| Compound | Symmetry | Functional | Result |
|---|---|---|---|
| NbTe4I | C2/c, no. 15 | r²SCAN+D4 | average volume per atom 33.2 A^3/atom |
| LiPa7P4S12 | P1 | r²SCAN+rVV10 | heat of formation -1.57 eV per atom |
| Ba3LaP3 | R3c, no. 161 | r²SCAN+rVV10 | average volume per atom 31.2 A^3/atom |
| CaZnAs4 | I41/a, no. 88 | r2SCAN meta-GGA | average volume per atom 24.5 A^3/atom |